Relaxed structures from a DFT study of these cases:
- the Ti-B pair (Ti on Ru's site and interstitial B) in Ru (P63/mmc); 96-site supercell
- Ti on Ru's site in Ru (P63/mmc); 96-site supercell
- interstitial B in Ru (P63/mmc); 96-site supercell

They can include metastable forms, forms that only their symmetry keeps from distorting, and reference structures, such as a clean host or a free molecule. Many lattices were held, and may come from another functional. Learned potentials proposed many of the starting structures, and made any amorphous part.

A supercell with Ti in place of Ru and interstitial B (1 B, 95 Ru and 1 Ti atoms), relaxed in r2SCAN:
97
Lattice="10.8325 0 0 -5.4162 9.3812 0 0 0 12.8055" pbc="T T T"
Ru 2.743 1.582 1.079
Ru 5.416 1.558 1.067
Ru 8.089 1.582 1.079
Ru -1.379 3.936 1.066
Ru 1.38 3.936 1.066
Ru 4.059 3.907 1.069
Ru 6.774 3.907 1.069
Ru 5.416 6.234 1.083
Ru -2.702 6.257 1.066
Ru 0 6.252 1.07
Ru 2.702 6.257 1.066
Ru -3.973 8.549 1.124
Ru 3.973 8.549 1.124
Ru -1.362 8.596 1.07
Ru 1.362 8.596 1.07
Ti 0 1.705 1.188
Ru 1.374 0.786 3.23
Ru 4.065 0.785 3.213
Ru 6.768 0.785 3.213
Ru 9.458 0.786 3.23
Ru 2.705 3.128 3.2
Ru 5.416 3.128 3.197
Ru 8.128 3.128 3.2
Ru 0 3.16 3.241
Ru -1.356 5.475 3.211
Ru 1.356 5.475 3.211
Ru 4.06 5.471 3.206
Ru 6.773 5.471 3.206
Ru -2.695 7.811 3.238
Ru 0 7.821 3.205
Ru 2.695 7.811 3.238
Ru 5.416 7.819 3.219
Ru 0 1.568 5.327
Ru 2.713 1.574 5.343
Ru 5.416 1.568 5.339
Ru 8.119 1.574 5.343
Ru 4.064 3.91 5.334
Ru 6.769 3.91 5.334
Ru -2.707 6.254 5.341
Ru 0 6.258 5.34
Ru 2.707 6.254 5.341
Ru 5.416 6.254 5.332
Ru -1.35 8.602 5.341
Ru 1.35 8.602 5.341
Ru -1.365 3.914 5.353
Ru 1.365 3.914 5.353
Ru -4.064 8.594 5.35
Ru 4.064 8.594 5.35
Ru 1.355 0.785 7.469
Ru 4.069 0.78 7.469
Ru 6.764 0.78 7.469
Ru 9.478 0.785 7.469
Ru 0 3.132 7.47
Ru 2.708 3.132 7.466
Ru 5.416 3.128 7.469
Ru 8.125 3.132 7.466
Ru -1.353 5.479 7.473
Ru 1.353 5.479 7.473
Ru 4.06 5.47 7.464
Ru 6.773 5.47 7.464
Ru -2.702 7.815 7.472
Ru 0 7.819 7.471
Ru 2.702 7.815 7.472
Ru 5.416 7.818 7.466
Ru 0 1.576 9.595
Ru 2.726 1.579 9.564
Ru 5.416 1.561 9.6
Ru 8.106 1.579 9.564
Ru -1.361 3.91 9.596
Ru 1.361 3.91 9.596
Ru 4.06 3.909 9.602
Ru 6.773 3.909 9.602
Ru 5.416 6.229 9.56
Ru -2.707 6.251 9.597
Ru 0 6.257 9.609
Ru 2.707 6.251 9.597
Ru -4.054 8.589 9.582
Ru -1.349 8.597 9.602
Ru 1.349 8.597 9.602
Ru 4.054 8.589 9.582
Ru 1.448 0.832 11.679
Ru 4.057 0.784 11.734
Ru 6.775 0.784 11.734
Ru 9.385 0.832 11.679
Ru 0 3.149 11.723
Ru 2.706 3.118 11.739
Ru 5.416 3.125 11.735
Ru 8.127 3.118 11.739
Ru -1.356 5.471 11.733
Ru 1.356 5.471 11.733
Ru 4.065 5.467 11.739
Ru 6.767 5.467 11.739
Ru 5.416 7.69 11.668
Ru -2.687 7.805 11.723
Ru 0 7.819 11.739
Ru 2.687 7.805 11.723
B 5.416 9.348 12.772

A supercell with Ti in place of Ru and interstitial B (1 B, 95 Ru and 1 Ti atoms), relaxed in r2SCAN:
97
Lattice="10.8325 0 0 -5.4162 9.3812 0 0 0 12.8055" pbc="T T T"
Ru -1.46 3.861 1.01
Ru 1.46 3.861 1.01
Ru 0 6.364 1.002
Ti 0 1.552 1.055
Ru 2.739 1.572 1.065
Ru 5.416 1.559 1.065
Ru 8.094 1.572 1.065
Ru 4.061 3.903 1.067
Ru 6.771 3.903 1.067
Ru -2.731 6.271 1.054
Ru 2.731 6.271 1.054
Ru 5.416 6.258 1.066
Ru -4.057 8.581 1.068
Ru -1.353 8.601 1.066
Ru 1.353 8.601 1.066
Ru 4.057 8.581 1.068
B 0 4.689 2.122
Ru 1.36 0.775 3.22
Ru 4.061 0.78 3.207
Ru 6.772 0.78 3.207
Ru 9.472 0.775 3.22
Ru 2.725 3.11 3.211
Ru 5.416 3.126 3.204
Ru 8.108 3.11 3.211
Ru 4.06 5.478 3.203
Ru 6.773 5.478 3.203
Ru -2.712 7.813 3.207
Ru 0 7.841 3.215
Ru 2.712 7.813 3.207
Ru 5.416 7.822 3.201
Ru 0 3.03 3.26
Ru -1.446 5.523 3.266
Ru 1.446 5.523 3.266
Ru 2.714 1.567 5.346
Ru 5.416 1.564 5.334
Ru 8.118 1.567 5.346
Ru 4.066 3.906 5.339
Ru 6.767 3.906 5.339
Ru 5.416 6.253 5.338
Ru -4.063 8.593 5.347
Ru -1.354 8.601 5.341
Ru 1.354 8.601 5.341
Ru 4.063 8.593 5.347
Ru 0 1.542 5.357
Ru -1.37 3.901 5.36
Ru 1.37 3.901 5.36
Ru -2.726 6.262 5.374
Ru 0 6.266 5.352
Ru 2.726 6.262 5.374
Ru 1.355 0.78 7.476
Ru 4.067 0.78 7.469
Ru 6.766 0.78 7.469
Ru 9.477 0.78 7.476
Ru 0 3.122 7.47
Ru 2.711 3.123 7.469
Ru 5.416 3.126 7.469
Ru 8.121 3.123 7.469
Ru -1.357 5.478 7.473
Ru 1.357 5.478 7.473
Ru 4.066 5.472 7.474
Ru 6.767 5.472 7.474
Ru -2.706 7.817 7.473
Ru 0 7.821 7.469
Ru 2.706 7.817 7.473
Ru 5.416 7.819 7.472
Ru 0 1.561 9.616
Ru 2.714 1.567 9.591
Ru 5.416 1.566 9.6
Ru 8.119 1.567 9.591
Ru -1.364 3.909 9.592
Ru 1.364 3.909 9.592
Ru 4.065 3.909 9.603
Ru 6.768 3.909 9.603
Ru -2.713 6.256 9.603
Ru 0 6.258 9.599
Ru 2.713 6.256 9.603
Ru 5.416 6.256 9.606
Ru -4.066 8.593 9.598
Ru -1.355 8.601 9.6
Ru 1.355 8.601 9.6
Ru 4.066 8.593 9.598
Ru 1.361 0.777 11.722
Ru 4.061 0.781 11.729
Ru 6.772 0.781 11.729
Ru 9.472 0.777 11.722
Ru 0 3.128 11.7
Ru 2.719 3.114 11.707
Ru 5.416 3.128 11.734
Ru 8.113 3.114 11.707
Ru -1.364 5.478 11.717
Ru 1.364 5.478 11.717
Ru 4.065 5.475 11.735
Ru 6.767 5.475 11.735
Ru -2.712 7.822 11.729
Ru 0 7.837 11.702
Ru 2.712 7.822 11.729
Ru 5.416 7.824 11.746

A supercell with Ti in place of Ru and interstitial B (1 B, 95 Ru and 1 Ti atoms), relaxed in r2SCAN:
97
Lattice="10.8325 0 0 -5.4162 9.3812 0 0 0 12.8055" pbc="T T T"
Ti 0.019 1.574 1.11
Ru 2.729 1.569 1.068
Ru 5.401 1.57 1.101
Ru 8.104 1.588 1.088
Ru -1.369 3.926 1.07
Ru 1.369 3.924 1.068
Ru 4.059 3.907 1.07
Ru 6.774 3.912 1.073
Ru -0.001 6.248 1.071
Ru 2.706 6.238 1.101
Ru -2.705 6.256 1.061
Ru 5.421 6.256 1.073
Ru -4.055 8.578 1.07
Ru -1.36 8.601 1.071
Ru 1.349 8.596 1.085
Ru 4.073 8.57 1.088
Ru 1.363 0.773 3.221
Ru 4.058 0.782 3.208
Ru 6.768 0.784 3.208
Ru 9.471 0.778 3.223
Ru -0.003 3.139 3.221
Ru 2.702 3.123 3.198
Ru 5.414 3.129 3.205
Ru 8.131 3.129 3.199
Ru -1.355 5.473 3.205
Ru 1.352 5.469 3.208
Ru 4.062 5.469 3.205
Ru 6.773 5.474 3.202
Ru -2.708 7.817 3.205
Ru -0.002 7.816 3.2
Ru 2.708 7.815 3.208
Ru 5.421 7.822 3.199
Ru 0.002 1.565 5.322
Ru 2.712 1.57 5.344
Ru 5.412 1.567 5.339
Ru 8.121 1.572 5.342
Ru -1.358 3.913 5.342
Ru 1.362 3.909 5.344
Ru 4.06 3.908 5.334
Ru 6.766 3.912 5.33
Ru 2.709 6.249 5.339
Ru 5.417 6.249 5.33
Ru -2.709 6.254 5.337
Ru -0.001 6.253 5.332
Ru -4.06 8.594 5.342
Ru -1.355 8.599 5.332
Ru 1.35 8.597 5.334
Ru 4.068 8.592 5.342
Ru 8.126 3.148 7.427
Ru -0.015 7.809 7.437
Ru 5.435 7.809 7.427
Ru 1.356 0.782 7.466
Ru 4.061 0.782 7.466
Ru 6.756 0.785 7.452
Ru 9.489 0.788 7.451
Ru 0.001 3.128 7.466
Ru 2.707 3.126 7.473
Ru 5.413 3.131 7.466
Ru -1.352 5.475 7.468
Ru 1.354 5.472 7.466
Ru 4.063 5.467 7.466
Ru 6.769 5.471 7.465
Ru -2.704 7.818 7.468
Ru 2.704 7.803 7.452
Ru 8.122 1.679 9.533
Ru 1.263 8.547 9.546
Ru 4.161 8.539 9.533
Ru 0.017 1.574 9.604
Ru 2.711 1.566 9.597
Ru 5.395 1.577 9.588
Ru -1.366 3.909 9.598
Ru 1.358 3.911 9.597
Ru 4.063 3.909 9.604
Ru 6.776 3.912 9.603
Ru 2.709 6.228 9.588
Ru -2.709 6.253 9.598
Ru -0.002 6.26 9.603
Ru 5.421 6.257 9.603
Ru -4.068 8.589 9.598
Ru -1.349 8.595 9.603
B 8.15 0.015 10.665
Ru 1.363 0.778 11.72
Ru 4.062 0.788 11.736
Ru 0.001 3.137 11.72
Ru 2.705 3.125 11.742
Ru 5.414 3.123 11.739
Ru -1.352 5.472 11.734
Ru 1.359 5.469 11.736
Ru 4.057 5.472 11.739
Ru 6.77 5.472 11.74
Ru -2.708 7.82 11.734
Ru 6.682 0.833 11.794
Ru 9.559 0.828 11.834
Ru 8.13 3.15 11.754
Ru 2.709 7.716 11.794
Ru -0.019 7.807 11.752
Ru 5.439 7.811 11.754

A supercell with Ti in place of Ru and interstitial B (1 B, 95 Ru and 1 Ti atoms), relaxed in r2SCAN:
97
Lattice="10.8325 0 0 -5.4162 9.3812 0 0 0 12.8055" pbc="T T T"
Ti 0.012 1.557 1.078
Ru 2.734 1.57 1.071
Ru 5.413 1.559 1.071
Ru 8.093 1.566 1.085
Ru -1.371 3.935 1.085
Ru 1.389 3.932 1.101
Ru 4.059 3.905 1.071
Ru 6.758 3.916 1.104
Ru -2.706 6.26 1.071
Ru 0.001 6.254 1.072
Ru 2.704 6.257 1.071
Ru 5.418 6.259 1.071
Ru -4.055 8.574 1.071
Ru -1.357 8.601 1.063
Ru 1.355 8.599 1.072
Ru 4.059 8.557 1.101
Ru 1.363 0.777 3.213
Ru 4.062 0.781 3.207
Ru 6.767 0.781 3.205
Ru 9.47 0.776 3.22
Ru 0.001 3.137 3.22
Ru 2.705 3.123 3.202
Ru 5.412 3.126 3.205
Ru 8.128 3.125 3.203
Ru -1.355 5.476 3.205
Ru 1.355 5.475 3.21
Ru 4.061 5.473 3.202
Ru 6.77 5.476 3.205
Ru -2.707 7.819 3.207
Ru -0.002 7.819 3.202
Ru 2.706 7.815 3.21
Ru 5.418 7.822 3.202
Ru 0.002 1.563 5.317
Ru 2.715 1.571 5.341
Ru 5.412 1.565 5.336
Ru 8.118 1.568 5.341
Ru -1.361 3.912 5.341
Ru 1.364 3.911 5.345
Ru 4.061 3.91 5.334
Ru 6.766 3.912 5.334
Ru -2.711 6.257 5.336
Ru 0.001 6.259 5.333
Ru 2.71 6.253 5.338
Ru 5.415 6.255 5.334
Ru -4.065 8.59 5.341
Ru -1.353 8.599 5.337
Ru 1.35 8.596 5.333
Ru 4.065 8.59 5.345
Ru 1.37 0.773 7.432
Ru 6.751 0.77 7.435
Ru 8.116 3.132 7.446
Ru -1.354 5.495 7.435
Ru 4.065 0.783 7.468
Ru 9.478 0.773 7.454
Ru 0.007 3.131 7.454
Ru 2.711 3.128 7.465
Ru 5.412 3.129 7.465
Ru 1.357 5.479 7.465
Ru 4.062 5.472 7.474
Ru 6.766 5.475 7.465
Ru -2.707 7.814 7.468
Ru 0.002 7.817 7.467
Ru 2.704 7.812 7.465
Ru 5.416 7.815 7.465
Ru 8.028 1.519 9.541
Ru -1.364 4.014 9.541
Ru 0.104 1.504 9.552
Ru 2.71 1.565 9.596
Ru 5.42 1.56 9.6
Ru 1.383 3.922 9.582
Ru 4.062 3.906 9.605
Ru 6.75 3.921 9.589
Ru -2.703 6.252 9.6
Ru -0.006 6.255 9.604
Ru 2.707 6.255 9.599
Ru 5.419 6.255 9.605
Ru -4.062 8.597 9.596
Ru -1.352 8.598 9.601
Ru 1.351 8.604 9.604
Ru 4.066 8.568 9.582
B -1.346 2.34 10.675
Ru 1.389 0.762 11.736
Ru 4.064 0.784 11.735
Ru 6.751 0.769 11.748
Ru 2.703 3.129 11.742
Ru 5.419 3.131 11.739
Ru -1.352 5.496 11.748
Ru 1.359 5.472 11.734
Ru 4.062 5.472 11.74
Ru 6.768 5.468 11.739
Ru -2.709 7.815 11.735
Ru 0.001 7.817 11.739
Ru 2.711 7.814 11.734
Ru 5.412 7.821 11.742
Ru 9.475 0.67 11.792
Ru 0.095 3.186 11.792
Ru 8.031 3.181 11.801
